Calculated properties

Er<sub>4</sub>Pd<sub>3</sub>Cu (#25)
functional: r²SCAN
ΔE<sub>f</sub>: -0.82 eV/atom